When SrPtAuZn (R3m, no. 160) is calculated with r2SCAN, the density is 10.04 g/cm³, the mean distance to the nearest neighbour is 2.764 Å, the lattice constant a is 4.439 Å, the lattice constant c is 15.85 Å and the mean distance from the Au site to its 7 nearest neighbours is 2.816 Å.